DFT results

Task: estimate the HSE06 result for Bi3AlO6 in #146.
Answer: calculated VBM–CBM gap 3.42 eV

Task: estimate the PBEsol result for LuNiBi in F-43m (on the lattice of LuNiSb).
Answer: G_H 69.96 GPa, Young's modulus E in the Hill approximation 177.3 GPa, single-crystal elastic constant C11 240.3 GPa, single-crystal elastic constant C12 70.31 GPa, single-crystal elastic constant C44 61.42 GPa and highest spin magnetic moment among all atomic sites 0.000 μB

Q: What does PET-OMAD-S (machine-learned potential) give for In2Al3N5 in #166 ((0001) biaxial strain, ε = +1.2%)?
A: The V/N is 10.2 Å3/atom.

Q: What does PBE+D3 give for Suzuki phase Na6CdCl8 (remark: doubtful)?
A: The direction-averaged hole mass m_h (harmonic mean) is 2.381 m_e.

Task: estimate the BLYP result for CrMoN2 in #164.
Answer: single-crystal elastic constant C13 188.5 GPa, single-crystal elastic constant C33 704.9 GPa and single-crystal elastic constant C44 212.3 GPa

Q: What does LAK give for Al4C2Ge in R3m (at 6 GPa)?
A: The V/N is 13.6 Å3/atom.

Task: estimate the PBE result for CdSnSSe in #123.
Answer: formation energy -0.44 eV atom⁻¹

Q: What does PBEsol give for BiScAl2O6 in #121 (under 4 GPa)?
A: The lattice parameter a is 5.158 Å, the lattice parameter c is 7.427 Å, the calculated density is 6.789 g cm⁻³, the average nearest-neighbor distance ⟨d_NN⟩ is 1.958 Å, the min. Al–1NN distance is 1.857 Å and the largest Al–ligand distance in the first coordination shell is 1.895 Å.

Q: What does HSE06@PBE give for HfZrGeSiO8 in #82 (uniaxially strained by +2.25% along [100], zero transverse strain)?
A: The calculated VBM–CBM gap is 5.90 eV.

Q: What does GFN1-xTB (tight binding) give for SnSi2 in #12 (+1% strain applied along the [001] axis)?
A: The V/N is 23.7 Å3/atom.

Q: What does PBE give for Nb2CuCo in P4/mmm (-3% uniaxial strain along [110], other dimensions held)?
A: The average nearest-neighbor distance ⟨d_NN⟩ is 2.648 Å, the min. Co–1NN distance is 2.622 Å and the largest Co–ligand distance in the first coordination shell is 2.724 Å.

Task: estimate the PBEsol result for BiTeF in #186.
Answer: electron effective mass 0.26 m_e

Task: estimate the PBEsol result for In2PAs in P-4m2.
Answer: V/N 26.8 Å3/atom

Q: What does PBE give for MnFe5Co in #8 ((100) biaxial strain, ε = +1.5%)?
A: The density of states within about 0.2 eV of the Fermi energy is 0.958 states/eV per atom, the spin polarisation in the vicinity of the Fermi level is 41.31 %, the highest spin magnetic moment among all atomic sites is 2.476 μB, the strain energy is 5.977 meV/atom and the mean in-plane stress σ_∥ (positive = tensile) is 5.250 GPa.

Task: estimate the PBEsol result for ZrSn3O6 in #123.
Answer: formation energy -1.90 eV atom⁻¹

Task: estimate the r2SCAN result for SnSi5 in #156.
Answer: V/N 22.3 Å3/atom

Q: What does LDA give for VReS2Se2 in #187 (remark: doubtful: it includes the strain energy of another functional's geometry)?
A: The formation energy is -0.59 eV atom⁻¹.

Q: What does LDA give for Cd2FeClBr5 in #156 ((0001) biaxial strain, ε = -1.5%)?
A: The magnetization M is 0.44 Bohr magnetons per atom.

Task: estimate the PBEsol result for GeSiO4 in #9.
Answer: calculated VBM–CBM gap 4.38 eV

Q: What does PBE give for Ge3Si13 in Cm (+1.6% biaxial strain in the (001) plane, other dimensions held)?
A: The direction-averaged hole mass m_h (harmonic mean) is 0.184 m_e, the strain energy is 6.636 meV/atom and the mean in-plane stress σ_∥ (positive = tensile) is 3.062 GPa.

Task: estimate the GLLB-SC result for CaPbTi2O6 in #99 (remark: doubtful).
Answer: electron effective mass 0.91 m_e

Q: What does PBE give for LaY3O6 in Pm?
A: The average Y-site bond length (first coordination sphere) is 2.351 Å.

Task: estimate the PBE result for 2H-metallic silver ((0001) biaxial strain, ε = -2.4%).
Answer: calculated VBM–CBM gap 0.00 eV
When unstrained Ag (Fm-3m) is measured, the band gap is 0 eV (a metal, no gap).

Task: estimate the HSE06 result for ScAl3C3 in #194.
Answer: calculated VBM–CBM gap 0.76 eV